Co2NbSi2 in I4/mmm, at the lattice parameters of Co2HfSi2 by PBEsol (remark: without LO-TO splitting) -> highest optical phonon frequency at Γ 540 cm⁻¹